Calculations on LiO [P42/mnm] with HSE06+BSE yield a binding energy Eb of the lowest-energy direct exciton of 3.943 eV and a spectral position of the lowest-energy bright exciton of 4.886 eV. With DFT-PBEsol, we obtain for Ba4YLu3O10 [C2] an electron effective mass of 0.47 m0. With r²SCAN+D3(BJ), we obtain for InGaAl4Te6 [Cm] a hole effective mass mh* harmonically averaged over directions of 0.495 m0, a maximum phonon frequency at Γ (simulation cell) of 423.5 cm^-1 and a ΔH_mix relative to GaAl2Te3 (C2/m) and InAl2Te3 (C2/m) of 3.019 meV per atom. With DFT-PBEsol, we obtain for ordered ZnS0.5Se0.25Te0.25 [R3m] a lowest optical phonon frequency at Γ (imaginary shown as negative) of 37.73 cm^-1. Calculations on Cr2MoRh6Pt3 [C2/m] with BLYP yield a theoretical band gap Eg of 0.00 eV. Calculations on Zr3ZnAl2 [P4/mmm] with DFT-HSE06 yield a theoretical band gap Eg of 0.00 eV. With r²SCAN+rVV10, we obtain for SnHgSeTe [P63mc] a ΔEf of -0.15 eV/atom. Calculations on Cu6Ga2N [Fm-3m] with PET-OMAD-S (machine-learned potential) yield an isotropic shear modulus μ (Hill approximation) of 30.80 GPa, a Young's modulus (Voigt–Reuss–Hill average) of 85.86 GPa, a c11 of 187.9 GPa, a c12 of 108.0 GPa, a c44 of 25.87 GPa and a ν_VRH of 0.394.